Q: What does HSE06 give for an In_Al center in tetragonal HfRh₄Zn₂Al [P4/mmm, No. 123] (1 out of 4)?
A: The substitutional energy is 1.44 eV.

Q: What does HSE06+D3(BJ) give for a Sb_S center (site 6 of 8) in monoclinic Mo₂VReS₈ [Cm, No. 8] (1 out of 16)?
A: The substitutional energy is 0.42 eV.

Task: estimate the BEEF-vdW result for a Be_Zn center in cubic ZnTe [F-43m, No. 216] (1 out of 16).
Answer: substitutional energy 0.42 eV

Task: estimate the PBEsol result for a Pb_Mo center (site 2 of 3) in rhombohedral Ti₂Mo₅ [R-3m, No. 166] (1 out of 20).
Answer: substitutional energy 1.81 eV

Q: What does PET-OMAD-S (machine-learned potential) give for a Si_Ga center in rhombohedral LaAuGa₂ [R-3m, No. 166] (1 out of 16)?
A: The substitutional energy is -0.10 eV.

Q: What does MACE-MPA-0 (machine-learned potential) give for an Y_Eu center in cubic EuPt₄In [F-43m, No. 216] (1 out of 4)?
A: The substitutional energy is -0.72 eV.

Q: What does PET-OMAD-S (machine-learned potential) give for a Sn_Sb center in hexagonal Ti₆VSb₂ [P-62m, No. 189] (1 out of 6)?
A: The substitutional energy is 0.52 eV.

Q: What does PBEsol give for Bi substituting for Ta in HfTaN [P4/nmm] (1 in 8)?
A: The substitutional energy is 3.02 eV.

Q: What does HSE06 give for a Bi_Se center in monoclinic CsGaSe₂ [C2/c, No. 15] (1 out of 16)?
A: The substitutional energy is 2.55 eV.

Q: What does PET-OMAD-S (machine-learned potential) give for a B_C center in orthorhombic Ge₅Si₂C [Cmm2, No. 35] (1 out of 4)?
A: The substitutional energy is -1.19 eV.

Q: What does r2SCAN+rVV10 give for a Br_Se center in monoclinic Ag₂InGaSe₂Te₂ [C2, No. 5] (1 out of 8) (remark: doubtful: it includes the strain energy of another functional's geometry)?
A: The substitutional energy is 0.66 eV.

Task: estimate the r2SCAN result for an Y_Ti center in ilmenite-type ZnTiO₃ [R-3, No. 148] (1 out of 8).
Answer: substitutional energy 2.33 eV

Q: What does PBEsol give for Cl substituting for S (site 5 of 6) in Cd2Hg3ZnS6 [P3m1] (1 in 24)?
A: The substitutional energy is 0.10 eV.

Q: What does PBEsol give for a Lu_Sn center in A15 Mo₃Sn [Pm-3n, No. 223] (1 out of 8)?
A: The substitutional energy is 1.25 eV.

Q: What does TM give for a Ge_As center (site 5 of 8) in monoclinic InGa₃Al₄As₈ [Cm, No. 8] (1 out of 24) (remark: doubtful: it includes the strain energy of another functional's geometry)?
A: The substitutional energy is 1.76 eV.

Task: estimate the r2SCAN result for a Mn_Mo center in tetragonal Ta₂Mo [P4/nmm, No. 129] (1 out of 8).
Answer: substitutional energy 0.89 eV